{"compound": "a-(La2O3)0.351(HfO2)0.649", "method": "DFT (r2SCAN)", "remark": "a learned potential made the glass", "low-frequency dielectric constant": 21.357}
{"compound": "a-(Ta2O5)0.389(ZrO2)0.611", "method": "DFT (r2SCAN)", "remark": "a learned potential made the glass", "low-frequency dielectric constant": 21.644}
{"compound": "a-(SiO2)0.817(Al2O3)0.148(B2O3)0.036", "method": "DFT (r2SCAN)", "remark": "a learned potential made the glass", "low-frequency dielectric constant": 4.363}
{"compound": "a-Al0.62Si0.21B0.17O0.689N0.611", "method": "DFT (r2SCAN)", "remark": "a learned potential made the glass", "low-frequency dielectric constant": 8.626}